Simulation summary

With r²SCAN, we obtain for cubic ordered Cs0.5Li0.5H in Fd-3m, cubic a formation energy from the elements of -0.33 eV/atom. Calculations on monoclinic Dy3Ni19B10 in C2/m, monoclinic with r²SCAN yield a formation energy from the elements of -0.45 eV/atom. With r²SCAN, we obtain for monoclinic Rb3K5Nb8N16 in Pc, monoclinic a formation energy from the elements of -1.00 eV/atom. Experimentally, La2O3 (P-3m1) has a formation enthalpy of -1799 kJ/mol (298 K). Calculations on hexagonal La2O3 in P-3m1, trigonal with r²SCAN yield a formation energy from the elements of -3.68 eV/atom. Experimentally, SiC (phase not stated) has a formation enthalpy of -65.3 kJ/mol, or -0.338 eV/atom (298 K). Calculations on 2H-SiC with r2SCAN+rVV10 yield a formation energy from the elements of -0.32 eV/atom. With r2SCAN+rVV10, we obtain for tetragonal CuKrI in P4/nmm, tetragonal a formation energy from the elements of -0.15 eV/atom. Calculations on orthorhombic TaRuH in Pmma, orthorhombic with r2SCAN+rVV10 yield a formation energy from the elements of -0.23 eV/atom. Calculations on rhombohedral CuNiNb2Se6 in R3m, rhombohedral with r2SCAN+rVV10 yield a formation energy from the elements of -0.69 eV/atom. With r2SCAN+rVV10, we obtain for GeW6Mo12Se36 in P-3m1 a formation energy from the elements of -0.63 eV/atom. With PBEsol, we obtain for Cu3Zn2S4 in Pm a formation energy from the elements of -0.45 eV/atom. Calculations on NaBaBO3 in C2/m with PBE yield a formation energy from the elements of -2.52 eV/atom. With r2SCAN+rVV10, we obtain for rhombohedral LuAgTe2 in R-3m, rhombohedral a formation energy from the elements of -0.94 eV/atom. With PBE, we obtain for rhombohedral ZrNbN2 in R-3m, rhombohedral a formation energy from the elements of -1.36 eV/atom. With r²SCAN, we obtain for tetragonal DyBe2Si2 in I4/mmm, tetragonal a formation energy from the elements of -0.34 eV/atom. With r²SCAN, we obtain for trigonal Mg2ZnCl6 in P-31m, trigonal a formation energy from the elements of -1.89 eV/atom. With r²SCAN, we obtain for cubic Hg3S2F2 in I2_13, cubic a formation energy from the elements of -0.90 eV/atom.